a V_As centre in the near-interface region of Al2O3 on cation-terminated In0.5Ga0.5As(001) (4.9 Å into the In0.5Ga0.5As from interface 1, the upper cation-terminated (001) face of In0.5Ga0.5As against Al2O3, site bonded to 2 Ga + 2 In) was studied in TASK (remark: one site in one model; one charge is only metastable; the defect moves or rebonds away from this site; includes a wider rearrangement of the stack; the same calculation in HSE06 missed its lab check), where its ε(-2/-3) − E_VBM, In0.5Ga0.5As equals 0.97 eV.